Calculations on NaH₂AsO₄·H₂O (space group P2₁/m, monoclinic) with r2SCAN+rVV10 yield a rms displacement along one axis at 298 K (Na) of 0.141 Å, a rms displacement along one axis at 298 K (H) of 0.174 Å, a rms displacement along one axis at 298 K (As) of 0.105 Å and a rms displacement along one axis at 298 K (O) of 0.135 Å.
With HSE06 + SOC, we obtain for free holes in CsGeTaS₅ (space group P1̄, triclinic) a highest power factor over relaxation time (300 K) of 9.6 ×10¹⁰ W/(m K² s), a highest power factor over relaxation time (600 K) of 17 ×10¹⁰ W/(m K² s) and a highest power factor over relaxation time (900 K) of 22 ×10¹⁰ W/(m K² s).
Calculations on MgMnSbO6 (space group P-31c) (at 300 K) with r2SCAN+U (remark: metallic, and in good metals electrons carry most of the heat; the lattice part leaves out scattering by electrons, so may be too high) yield a lattice thermal conductivity within one 100 nm grain (a) of 4.3 W/(m K), a lattice thermal conductivity within one 100 nm grain (b) of 4.3 W/(m K) and a lattice thermal conductivity within one 100 nm grain (c) of 2.7 W/(m K).
Calculations on SbAs₃Se₆ (space group P2₁/m, monoclinic) with r2SCAN+rVV10 and r2SCAN yield an electron Frohlich coupling of 0.797, an electron polaron binding of 13 meV, an electron polaron mass of 0.29 m_e, a hole Frohlich coupling of 1.17, a hole polaron binding of 20 meV and a hole polaron mass of 0.70 m_e.